* CdGaSbS in #160: DD-r²SCANH with spin-orbit coupling difference between the lowest direct and fundamental band gaps (E_dir − Eg) in DD-r2SCANH 0.00 eV
* SrTeO4 (strontium tellurate) in #60: DD-r²SCANH with spin-orbit coupling difference between the lowest direct and fundamental band gaps (E_dir − Eg) in DD-r2SCANH 0.01 eV
* KGe3As3 in #62: DD-r²SCANH with spin-orbit coupling difference between the lowest direct and fundamental band gaps (E_dir − Eg) in DD-r2SCANH 0.13 eV
* Cu2ZnSiTe2Se2 in #5: DD-r²SCANH with spin-orbit coupling difference between the lowest direct and fundamental band gaps (E_dir − Eg) in DD-r2SCANH 0.00 eV
* AgMg2AlSe4 in I-42m: DD-r²SCANH with spin-orbit coupling difference between the lowest direct and fundamental band gaps (E_dir − Eg) in DD-r2SCANH 0.00 eV
* MgSnP2 in #122: DD-r²SCANH with spin-orbit coupling difference between the lowest direct and fundamental band gaps (E_dir − Eg) in DD-r2SCANH 0.00 eV
* zinc blende aluminum arsenide in #216: DD-r²SCANH with spin-orbit coupling difference between the lowest direct and fundamental band gaps (E_dir − Eg) in DD-r2SCANH 0.93 eV
* Sb2C4O5F12 in C2/c: DD-r²SCANH with spin-orbit coupling difference between the lowest direct and fundamental band gaps (E_dir − Eg) in DD-r2SCANH 0.03 eV
* LaBi2O4Cl in #123: DD-r²SCANH with spin-orbit coupling difference between the lowest direct and fundamental band gaps (E_dir − Eg) in DD-r2SCANH 0.56 eV
* Mg3V2O8 (magnesium orthovanadate) in #64: DD-r²SCANH difference between the lowest direct and fundamental band gaps (E_dir − Eg) in DD-r2SCANH 0.01 eV
* calcium titanate-type magnesium aluminate: DD-r²SCANH difference between the lowest direct and fundamental band gaps (E_dir − Eg) in DD-r2SCANH 0.00 eV
* Cd2GeSiP4 in #82: DD-r²SCANH with spin-orbit coupling difference between the lowest direct and fundamental band gaps (E_dir − Eg) in DD-r2SCANH 0.00 eV